First-principles data

- InNb₃O₉ [P2₁]: G0W0 with spin-orbit coupling calculated E_gap 4.40 eV
- AgHg₂GaS₄ [I-4]: DD-r2SCANH with spin-orbit coupling calculated E_gap 1.14 eV
- Pd5BiSe2 [I4/mmm]: r²SCAN calculated E_gap 0.00 eV
- Ba₃Te₂O₉ [P6₃/mmc]: an optimally tuned hybrid with spin-orbit coupling calculated E_gap 5.49 eV
- Ba₃Si₄P₆ [P2₁/m]: DD-r2SCANH with spin-orbit coupling calculated E_gap 1.21 eV
- CaAgBi₂ [I4/mmm]: r²SCAN calculated E_gap 0.00 eV
- Mg₂CdSe₃ [Cmc2₁]: G0W0 with spin-orbit coupling calculated E_gap 3.48 eV
- BaCuS₃ [P2₁/c]: HSE calculated E_gap 1.50 eV
- MnCo₃Al₂ [P4/mmm]: r²SCAN calculated E_gap 0.00 eV
- CaZr(BO₃)₂ [R-3]: HSE calculated E_gap 6.31 eV
- Ta13W3 [Pm-3m]: r²SCAN calculated E_gap 0.00 eV
- GaAlN₂ [P3m1]: r2SCAN+rVV10 calculated E_gap 3.39 eV
- In₃SeS₃ [I-43m]: HSE calculated E_gap 0.00 eV
- Sb₈Se₉S₃ [P-1], start: r²SCAN: GW (G₀W₀@r2SCAN) calculated E_gap 1.55 eV
- CaAs [P-62m]: HSE calculated E_gap 0.37 eV
- SiBr₂Cl [C2/m]: HSE calculated E_gap 5.40 eV
- TaPd₁₂In₃ [Cmmm]: r²SCAN calculated E_gap 0.00 eV
- Pb₄Bi₂S₇ [R-3m]: HSE calculated E_gap 1.01 eV
- Fe₃Co₄ [I4/mmm]: r²SCAN calculated E_gap 0.00 eV
- MgHgO₂ [R-3m]: HSE06 with spin-orbit coupling calculated E_gap 3.07 eV
- Sr₂MgTeO₆ [C2/m]: DD-RSH-CAM with spin-orbit coupling calculated E_gap 6.39 eV
- In₂BiP [I-42d]: r2SCAN+rVV10 (remark: without spin-orbit coupling) calculated E_gap 0.00 eV
- CaIn₂F₈ [C2/m]: r2SCAN+rVV10 calculated E_gap 5.44 eV
- Tl3ScSe3 [P21/m]: HSE calculated E_gap 1.05 eV
- Ba₃AlO₅ [P4/mbm]: r2SCAN0 calculated E_gap 1.82 eV
- NiFeSiO₄ [Pnma]: r2SCAN+U calculated E_gap 2.47 eV
- ZrTi₂S [P4₂/n]: r²SCAN calculated E_gap 0.00 eV
- chalcopyrite BeSiAs₂, start: r²SCAN: GW (G₀W₀@r2SCAN) calculated E_gap 1.91 eV
- CaHgO₂ [R-3m]: HSE calculated E_gap 1.84 eV
- Ba₂HfO₄ [I4/mmm]: DD-RSH-CAM with spin-orbit coupling calculated E_gap 6.08 eV
- Y₁₂Si₅S₂₈ [P1]: HSE calculated E_gap 2.68 eV [measured: Y6Si2.5S14 (alloy, hexagonal, P63): band gap 2.4 eV]
- TlIn₅Se₇ [P2₁/m]: HSE calculated E_gap 0.77 eV